DFT results

When the reaction Ru(EtCp)(dmpd)* → Ru(dmpd)* + (EtCp)* on Ru(0001) precovered with 1.3 (EtCp) per nm² (1.59 nm² cell, dmpd: 2,4-dimethylpentadienyl) is calculated with r2SCAN+rVV10//rev-vdW-DF2 (remark: the same calculation in rev-vdW-DF2 missed its lab check on clean surfaces' barriers; DFT didn't follow the whole path; the saddle is mainly another motion than the bond's breaking; the clean surface's value is doubtful), the TS energy shift, covered minus clean surface, gas-referenced is 0.67 eV.